Calculated properties

When ZrSiC2 (space group P63mc) (-2.25% uniaxial strain along [0001]) is calculated with r2SCAN meta-GGA, the total (electronic + ionic) dielectric constant is 17.